| formula | space group | case | experiment | theory | remark | result |
|---|---|---|---|---|---|---|
| LiAg | P3m1 | neutral vacant lithium site (site 1 of 2), 36 atoms/cell | - | r2SCAN+D4 | - | density of states within about 0.4 eV of the Fermi level 0.308 states/eV per atom |
| MnZn(110) | Pm-3m | film 10.4 angstroms in thickness | - | PBE | - | density of states within about 0.2 eV of the Fermi level 0.757 states/eV per atom; spin polarisation near the Fermi level -58.37 %; largest spin moment on one atom 3.346 μB |
| Pt3Al | I4/mcm | neutral vacant aluminum site, 32 atoms/cell | - | PBE | - | density of states within about 0.4 eV of the Fermi level 0.646 states/eV per atom |
| TiSnS4 | C2/m | - | - | r2SCAN | - | density of states within about 0.2 eV of the Fermi level 0.109 states/eV per atom |
| In4GaP4As | Cm | - | - | PBEsol | - | energy of formation -0.23 eV/atom |
| Ga5N2P2As | R3m | (11-20) surface, 5.4 Å film | - | r2SCAN | - | ionization energy 5.38 eV |
| HfPt2SeS4Te | Cm | - | - | PET-OMAD-S (machine-learned potential) | doubtful: it includes the strain energy of another functional's geometry | energy of mixing from HfPt2Se5Te and HfPt2S5Te in the Cm structure -15.09 meV/atom |
| AuGaAl | R-3m | neutral native aluminum interstitial, 24 atoms/cell | - | PBEsol | - | largest shift of a host atom 2.584 Å |
| Cu3Bi2 | P-3m1 | sheet, 3 layers | - | PBE+D3 | doubtful | density of states within about 0.2 eV of the Fermi level 0.412 states/eV per atom |
| AlAs(110) | - | film 22.3 angstroms in thickness | bulk AlAs (zinc blende, F-43m): smallest direct gap = 3.03 eV (300 K) | PBE+D3(BJ) | - | calculated smallest direct gap 1.520 eV |
| Ag2O | Cmme | nitrogen on the oxygen site, biaxial ε∥ = +1.6% on (110), 12.5% N | - | PBEsol | - | lattice constant a 6.364 Å; lattice constant b 6.758 Å; lattice constant c 4.779 Å; mean distance from the doped site to its 4 nearest neighbours 1.978 Å; change in volume per atom -1.036 % |
| 2H-WSe2 | - | arsenic on the selenium site, +4.5% biaxial strain in the (0001) plane, 1/16 doping | - | MACE-MPA-0+D3(BJ) (machine-learned potential) | - | substitution energy 1.02 eV |
| B27-TiB(001) | - | film 6.8 angstroms in thickness | - | PET-OMat-S (machine-learned potential) | - | surface energy 2.93 J/m2 |
| TiSiC2 | P63mc | (11-20) surface, 6.4 Å film | - | RPBE | doubtful: it includes the strain energy of another functional's geometry | surface energy 1.73 J/m2 |
| Si3C2Ge(100) | I-4m2 | film 8.2 angstroms in thickness | - | MACE-MPA-0 (machine-learned potential) | - | surface energy 1.50 J/m2 |
| Al4GeO8(001) | C2/m | film 7.6 angstroms in thickness | - | LDA | - | electron affinity 5.02 eV |
| Heusler MnAu2Al | - | - | - | PET-OMat-S (machine-learned potential) | - | volume 16.2 Å³/atom |
| Al2HfMoO8 | Cm | - | - | r2SCAN | - | volume 11.9 Å³/atom |
| PtTe | R-3m | - | - | r2SCAN+rVV10 | - | density of states within about 0.2 eV of the Fermi level 0.461 states/eV per atom; mean Fermi velocity 8.195 10⁵ m/s |
| Na6Cl5Br | P2/m | neutral vacant sodium site (site 4 of 4), 24 atoms/cell | - | PBE | - | calculated widest gap near the Fermi level 4.827 eV; calculated gap between filled and empty levels 0.000 eV |
| MgZnAsCl | P3m1 | sheet, 1 layer | - | PET-MAD-S 1.6 (machine-learned potential) | doubtful: it includes the strain energy of another functional's geometry | energy of formation -0.87 eV/atom |
| Ga2NAs | P3m1 | selenium on the arsenic site (site 1 of 2), 1 out of 8 | - | PBE | doubtful | change in volume per atom 1.192 % |
| Si4Ge3C | P-42m | neutral antisite germanium on the silicon sublattice, (001)-oriented, in-plane biaxial strain of -3%, supercell size 32 atoms | - | r2SCAN | - | density of states within about 0.4 eV of the Fermi level 0.071 states/eV per atom |
| Na2TaNbO6 | P4mm | - | - | PBE | doubtful | mean electron mass 0.43 m_e |